Calculated properties

CuFeSb, (11-20)-oriented film, about 8 Å thick, with Au for the outermost Cu by PBEsol -> electron work function 4.68 eV
ZrCuGa(100) [Pnma, #62], 12.9 Å film by HSE06 -> electron work function 4.61 eV
MgCoGe [P4/nmm], (100) surface, 17.3 Å film by PBEsol -> electron work function 4.33 eV
Cr3NAs [I4/mcm], (100) surface, 5.3 Å film by PBEsol (remark: doubtful: the cells may be in different spin or electronic states, so their differences needn't come from the stated change) -> electron work function 3.77 eV
Fe2CoPdNi2(100) [C2/m, #12], 11.3 Å film by PBEsol -> electron work function 4.40 eV
L21 Rh2CuSn(110), 4.3 Å film by PBEsol -> electron work function 4.84 eV
MgNb2Ir3(110) [P4/mmm, #123], 8.3 Å film by mBEEF -> electron work function 4.54 eV
Co4GaSe8(001) [F-43m, #216], 15.0 Å film by r2SCAN+rVV10 -> electron work function 5.38 eV
Cu2GeSeTe2(100) [Imm2, #44], 8.5 Å film by r2SCAN -> electron work function 5.05 eV
FeCoNi3(100) [I4mm, #107], 7.4 Å film by r2SCAN -> electron work function 4.21 eV
SrPt2Si(11-20) [P6_222, #180], 7.2 Å film by MS0 -> electron work function 3.76 eV
MgZrPd2(110) [P4/mmm, #123], 9.1 Å film by HSEsol -> electron work function 3.95 eV
CaMg4Ag2 [P42/mnm], (001) surface, 6.8 Å film by r2SCAN -> electron work function 3.48 eV
TaW [P-1], (010) surface, 10.5 Å film by LDA -> electron work function 4.43 eV
Ti2In(001) [Cmcm, #63], 12.0 Å film by HSEsol -> electron work function 4.46 eV
TiPd, (010)-oriented film, about 11 Å thick (on the ordered crystal's own axes), with Au for the outermost Pd by BEEF-vdW -> electron work function 4.69 eV
CsMo3S3(0001) [P6_3/m, #176], 11.0 Å film by r2SCAN+rVV10 -> electron work function 4.25 eV
Mg4IrPtSi2(11-20) [P-6m2, #187], 10.5 Å film by LDA -> electron work function 4.13 eV
Ti5Sb3, (101) film, about 7 Å thick, with Hf for the outermost Ti by HSE06 -> electron work function 3.78 eV
Y4Ga2N(001) [I4/mmm, #139], 7.4 Å film by r2SCAN -> electron work function 2.83 eV
TaRh2Al [I4/mmm], (100) surface, 4.0 Å film by mBEEF -> electron work function 4.66 eV
V4WIr5(110) [P4/mmm, #123], 7.7 Å film by r2SCAN -> electron work function 4.88 eV
Ag4Zn5, (100)-oriented film, about 8 Å thick ({110} on the underlying cubic axes), with Mg for the outermost Ag by PBEsol -> electron work function 3.71 eV
TiMo4S8Se2 [Cm], sheet, 2 layers by rVV10 (remark: doubtful) -> electron work function 5.73 eV
VNbO4 [Pbcn], (010) surface, 5.7 Å film by r2SCAN -> electron work function 4.70 eV
MgPtPd4(100) [Cmmm, #65], 5.9 Å film by mBEEF -> electron work function 4.85 eV
CaMgYZn(110) [P4mm, #99], 10.1 Å film by HSE06 -> electron work function 3.15 eV
LaSnO, (100)-oriented film, about 10 Å thick (on the ordered crystal's own axes) by r2SCAN (remark: doubtful) -> electron work function 2.82 eV
MnAuZn2(100) [I-4m2, #119], 6.0 Å film by HSE12s -> electron work function 4.24 eV
Mg2Rh2Al(100) [P4/mbm, #127], 6.3 Å film by rMS-RPBEl -> electron work function 3.63 eV
Ta4WC5(100) [C2/m, #12], 9.0 Å film by vdW-DF-cx -> electron work function 4.04 eV
Pt3Au [Pmmm], (110) surface, 4.6 Å film by r2SCAN -> electron work function 5.64 eV